Computed values

DFT-r2SCAN gives RuCoSiP [Pmn2₁] an energy of formation of -0.57 eV/atom.
DFT-r2SCAN gives Cu₂TlSbS₄ [C222] (remark: without scattering by electrons) a lattice thermal conductivity along a at 300 K by the Boltzmann equation in r2SCAN of 0.97 W/(m K), a lattice thermal conductivity along b at 300 K by the Boltzmann equation in r2SCAN of 0.22 W/(m K), a lattice thermal conductivity along c at 300 K by the Boltzmann equation in r2SCAN of 0.91 W/(m K), a mean lattice thermal conductivity with one isotope of each element at 300 K by the Boltzmann equation in r2SCAN of 0.70 W/(m K) and a lattice thermal conductivity in its best direction at 300 K by the Boltzmann equation in r2SCAN of 0.97 W/(m K).